Simulation summary

According to r2SCAN+rVV10, Hf6Zn6N (Fd-3m) has a work of adhesion to Zn(0001) by r2SCAN+rVV10 of 3.15 J/m².
According to r2SCAN+rVV10, cubic Ni3FeS4 (#215) has a work of adhesion to Zn(0001) by r2SCAN+rVV10 of 1.35 J/m².
At the r2SCAN+rVV10 level, HfTi4N4 (C2/m) (partner: Zn(0001)) shows a work of adhesion to Zn(0001) by r2SCAN+rVV10 of 1.51 J/m², a wetting ratio with Zn(0001) by r2SCAN+rVV10 of 1.267 and an energy of the interface with Zn(0001) by r2SCAN+rVV10 of 0.98 J/m².
At the r2SCAN+rVV10 level, hexagonal ZnTi4N3 (#194) shows a work of adhesion to Zn(0001) by r2SCAN+rVV10 of 3.44 J/m² and a wetting ratio with Zn(0001) by r2SCAN+rVV10 of 2.892.
According to r2SCAN+rVV10, tetragonal ZrCuSiAs (#129) (partner: Zn(0001), face: (1 1 0)) has a work of adhesion to Zn(0001) by r2SCAN+rVV10 of 1.96 J/m².